Mg6ZnAl (C2/m), Li substituting for Zn, 1 in 4 by SG4 → energy of substitution -0.09 eV
tetragonal Ta<sub>2</sub>Si (I4/mcm, no. 140), Cu-on-Si substitution (CuSi), 1/8 substitution by r2SCAN+SOC → energy of substitution 1.36 eV
monoclinic Ba<sub>2</sub>CaMoO<sub>6</sub> (C2/m, no. 12), S-on-O substitution (SO) (4-fold site), 1/18 substitution by HSE06 hybrid DFT (remark: doubtful: it includes the strain energy of another functional's geometry) → energy of substitution 2.92 eV
SrPd2SnAs (Cmme), Pb substituting for As, 1 in 6 by AM05 (remark: doubtful: it includes the strain energy of another functional's geometry) → energy of substitution 0.93 eV
cubic La<sub>4</sub>PoTe<sub>3</sub> (Pm-3m, no. 221), Bi-on-Po substitution (BiPo), 1/4 substitution by r2SCAN+SOC (remark: doubtful: it includes the strain energy of another functional's geometry) → energy of substitution 0.05 eV
V3S4 (P63/m), N substituting for S (4-fold site), 1 in 16 by r2SCAN meta-GGA → energy of substitution 1.14 eV
tetragonal Co<sub>8</sub>PdS<sub>8</sub> (I4/mmm, no. 139), Ni-on-Co substitution (NiCo), 1/16 substitution by BEEF-vdW (remark: doubtful: it includes the strain energy of another functional's geometry) → energy of substitution 0.08 eV
orthorhombic SrY<sub>2</sub>O<sub>4</sub> (Cmcm, no. 63), Ca-on-Sr substitution (CaSr), 1/4 substitution by r2SCAN+D3(BJ) (remark: doubtful: it includes the strain energy of another functional's geometry) → energy of substitution -0.05 eV
tetragonal MgZr<sub>2</sub>As<sub>2</sub> (P4/mbm, no. 127), W-on-Zr substitution (WZr), 1/12 substitution by r2SCAN+SOC (remark: doubtful: it includes the strain energy of another functional's geometry) → energy of substitution 3.59 eV
LaPd9In2 (P4/mmm), Mg substituting for In, 1 in 4 by DFT (PBEsol) → energy of substitution 0.04 eV
scheelite-type LuVO<sub>4</sub> (I4<sub>1</sub>/a, no. 88), Ag-on-Lu substitution (Ag<sub>Lu</sub>), 1/8 substitution by DFT (PBEsol) → energy of substitution 11.26 eV
trigonal Sn<sub>5</sub>Ge<sub>7</sub> (P3, no. 143), In-on-Sn substitution (InSn) (next to 1 Ge and 3 Sn), 1/15 substitution by r2SCAN meta-GGA → energy of substitution 0.20 eV
B1 AlN, Li-on-Al substitution (LiAl), 1/27 substitution by SCAN (remark: doubtful: it includes the strain energy of another functional's geometry) → energy of substitution 4.23 eV
Al6Ge5 (R-3c), Co substituting for Al, 1 in 24 by r2SCAN meta-GGA → energy of substitution 1.62 eV
α-Sn (Fd-3m, no. 227), Mo at a substitutional site (MoSn), 1/32 substitution by DFT (PBEsol) → energy of substitution 3.56 eV
Sn2SSe (R3m), In substituting for Sn (next to 3 S), 1 in 14 by PET-OMat-S (machine-learned potential) (remark: doubtful: it includes the strain energy of another functional's geometry) → energy of substitution 0.02 eV
monoclinic HfSe<sub>3</sub> (P2<sub>1</sub>/m, no. 11), Ru-on-Hf substitution (RuHf), 1/8 substitution by r2SCAN meta-GGA (remark: doubtful: it includes the strain energy of another functional's geometry) → energy of substitution 4.72 eV
tetragonal SrCuNiP<sub>2</sub> (I-4m2, no. 119), Zn-on-Ni substitution (ZnNi), 1/5 substitution by r2SCAN+rVV10 → energy of substitution 0.80 eV
BN (F-43m), Fe substituting for B, 1 in 27 by DFT (PBEsol) (remark: doubtful) → energy of substitution 7.12 eV
MgZn3W4O16 (P2), Se substituting for O (site 8 of 8), 1 in 32 by DFT-LDA (remark: doubtful: it includes the strain energy of another functional's geometry) → energy of substitution 5.55 eV
monoclinic FeAsO<sub>4</sub> (C2, no. 5), Mn-on-Fe substitution (MnFe), 1/4 substitution by HSE06 hybrid DFT (remark: doubtful: it includes the strain energy of another functional's geometry) → energy of substitution 0.23 eV
In3Ga2Al3As8 (P222), Mg substituting for In (site 2 of 3), 1 in 6 by SevenNet-l3i5 (machine-learned potential) → energy of substitution -0.67 eV
La3Te4 (I-43d), Br substituting for Te, 1 in 16 by SevenNet-l3i5 (machine-learned potential) → energy of substitution -0.12 eV
monoclinic CaZnTeO<sub>5</sub> (C2/c, no. 15), Ga-on-Zn substitution (GaZn), 1/4 substitution by r2SCAN meta-GGA → energy of substitution 0.11 eV